| compound | symmetry | method | E − E(C2/c) [meV atom⁻¹] |
|---|---|---|---|
| silica | I4$_{1}$/amd | PET-OMAD-S (machine-learned potential) | 124.5 |